Ru2Rh9Pt [P4/mmm, #123] was studied in r2SCAN, where its nearest neighbours (Ru–Rh) equals 2.63 Å, its nearest neighbours (Rh–Rh) equals 2.67 Å and its nearest neighbours (Rh–Pt) equals 2.69 Å.
Within r2SCAN, Ca3CuAl3 [C2/m, #12] is found to have a nearest neighbours (Cu–Al) of 2.49 Å, a nearest neighbours (Al–Al) of 2.71 Å, a nearest neighbours (Ca–Cu) of 3.09 Å and a nearest neighbours (Ca–Al) of 3.16 Å.
Within r²SCAN+U, CoTiRuO6 [P-31c, #163] is found to have a nearest neighbours (Ru–O) of 1.92 Å, a nearest neighbours (Ti–O) of 1.95 Å and a nearest neighbours (Co–O) of 2.07 Å.
Within r2SCAN, Ca2IrCdN [P4/mmm] is found to have a nearest neighbours (Ir–N) of 1.90 Å, a nearest neighbours (Ca–N) of 2.54 Å and a nearest neighbours (Ca–Cd) of 3.17 Å.
Within r2SCAN, LiCaBiF6 [P-31c, #163] is found to have a nearest neighbours (Li–F) of 2.06 Å, a nearest neighbours (Ca–F) of 2.24 Å and a nearest neighbours (Bi–F) of 2.28 Å.
Within r2SCAN, K2U3Te4O18 [P-1, #2] is found to have a nearest neighbours (U–O) of 1.82 Å, a nearest neighbours (Te–O) of 1.85 Å and a nearest neighbours (K–O) of 2.70 Å.
Within r2SCAN, Na3Li(NO3)4 [R32] is found to have a nearest neighbours (N–O) of 1.24 Å, a nearest neighbours (Na–O) of 2.35 Å and a nearest neighbours (Li–O) of 2.39 Å.
Within r2SCAN, AgAu2Zn2 [C2/m, #12] is found to have a nearest neighbours (Zn–Zn) of 2.67 Å, a nearest neighbours (Au–Zn) of 2.69 Å and a nearest neighbours (Ag–Zn) of 2.76 Å.
Within r²SCAN+rVV10, Na2ErSbTe4 [P2/m] is found to have a nearest neighbours (Er–Te) of 3.06 Å, a nearest neighbours (Sb–Te) of 3.07 Å and a nearest neighbours (Na–Te) of 3.21 Å.
Within r2SCAN, NiGa3 [Pnma, #62] is found to have a nearest neighbours (Ni–Ga) of 2.43 Å.
Within r2SCAN, CrRhPd6 [P4/mmm, #123] is found to have a nearest neighbours (Cr–Pd) of 2.75 Å, a nearest neighbours (Pd–Pd) of 2.75 Å and a nearest neighbours (Rh–Pd) of 2.75 Å.
ordered Zr1.5Ti0.5As [Immm, #71] was studied in r2SCAN, where its nearest neighbours (Zr–Ti) equals 2.74 Å, its nearest neighbours (Ti–As) equals 2.77 Å and its nearest neighbours (Zr–As) equals 2.81 Å.